{"formula": "Si dangling bond (backed by two Si and one O) with P in place of the Si near the interface of SiO2 on Si0.75Ge0.25(001) strained to Si", "case": "0.8 Å from interface 2 on the Si0.75Ge0.25 side", "xc": "r2SCAN", "remark": "one site in one model; not checked against measurements", "passivation reaction energy (negative if exothermic) exchanging atoms with black P and Si (Fermi level at mid-gap of Si0.75Ge0.25) [eV]": -0.20}